At the SevenNet-l3i5+D3(BJ) (machine-learned potential) level, InSbF6 in #12 (+2.25% [100]/[010] shear strain) shows a stress in shear of 0.066 GPa.

According to HSE06, Pt2NiGa in #123 (+2.25% [001]/[100] shear strain) has a stress in shear of 2.107 GPa.